formula  symmetry  case  method  remark  result  measured
NaS  P-6m2  -  DD-RSH-CAM  -  calculated band gap 2.97 eV  -
Bi2Ba5O2  P4/mmm  -  MS1  -  reciprocal of the direction-averaged inverse hole effective mass 0.195 mₑ  -
MoWTa2As4  Amm2  -  DFT-PBEsol  -  calculated band gap 0.00 eV  -
ordered Hg0.2Zn0.8Te  I-4m2  at 4 GPa  DFT-PBEsol  -  atomic volume 27.2 Å^3/atom  -
Cd4SSeTe2  Cm  -  DFT-HSE06  -  enthalpy of formation -0.65 eV per atom  -
NiFe5  P4/mmm  +3% uniaxial strain along [001], other dimensions held  DFT-r2SCAN  not the ground state; without LO-TO splitting  highest optical phonon frequency at Γ 263 cm^-1  -
C40 TiSi2  P6222  -  DFT-HSE06  -  calculated band gap 0.00 eV  TiSi2 (ε): band gap = 0 eV (metallic, no gap)
Pt2CuAl  Pmmm  -  MACE-MPA-0 (machine-learned potential)  -  bulk modulus 206 GPa  -
PbSnSi4C2Ge4  Cm  -  DFT-PBEsol  doubtful: it relaxed to a cell whose proportions differ from the given one's by over 8%  DOS near EF (about ±0.4 eV) 0.077 states/eV per atom; SnSi2CGe2–PbSi2CGe2 mixing energy (P3m1 endmembers as reference) -1.795 meV atom⁻¹  -
Mg2Zn3Te5  I-4m2  -  B3PW91  -  calculated band gap 2.69 eV  -
Sr3AsCl3  Pm-3m  -  PET-OMAD-S (machine-learned potential)  without LO-TO splitting  highest optical phonon frequency at Γ 177 cm^-1  -
LiTaO2  P63/mmc  -  DFT-PBEsol  -  calculated band gap 1.90 eV  -